Simulation summary

When SnCuW2 (space group P-3m1) is calculated with r²SCAN, the density is 12.81 g/cm³, the cohesive energy is 5.70 eV/atom and the states at Fermi level is 0.398 per eV per atom.
We ran r²SCAN on Th4PaPt4Cd (space group P4/m) and found that its shear modulus is 21.1 GPa and its Young's modulus is 59.7 GPa.
We ran r²SCAN on Al3PdY2LaSi2 (space group Amm2) and found that its net moment is 0.00 μB per atom.
We ran r²SCAN on Al2Sr2Se5 (space group Pbca) and found that its volume is 26.8 Å³ per atom.
When Fe8Nb3Sc (space group R3m) is calculated with r²SCAN, the volume is 13.9 Å³ per atom.
When a GaInGe2Te(103) slab (space group Imma) is calculated with r2SCAN+rVV10, the work function is 4.46 eV.
We ran HSE on Re4La2SrO12 (space group Pm) and found that its net moment is 0.00 μB per atom.
We ran r²SCAN on a SnHgCs2(100) slab (space group Cmcm) and found that its surface energy is 0.16 J/m².
We ran r²SCAN on VNbTi2 (space group Imm2) and found that its net moment is 0.00 μB per atom.
We ran r²SCAN on BaTeO6S (space group P21) and found that its energy of formation is -1.95 eV per atom.
When Fr3OI (space group Pm-3m) is calculated with r²SCAN, the energy of formation is -1.28 eV per atom.
We ran r2SCAN+U on InFeCuO4 (space group Cm) and found that its density is 6.04 g/cm³ and its energy above competing phases is 42 meV/atom.
We ran r²SCAN on ScSi (scandium monosilicide) (space group Cmcm) and found that its volume is 19.0 Å³ per atom.
When Ni4SrB4 (space group P42/n) is calculated with r²SCAN, the shear modulus is 80 GPa and the Young's modulus is 208 GPa.
When the (114) facet of InSe (indium(II) selenide) (space group I41/a) is calculated with r2SCAN+rVV10, the surface energy is 0.22 J/m².
We ran r²SCAN on NbAu2BaS4 (space group Cm) and found that its density is 6.14 g/cm³, its energy above competing phases is 52 meV/atom, its cohesive energy is 4.49 eV/atom and its states at Fermi level is 0.26 per eV per atom.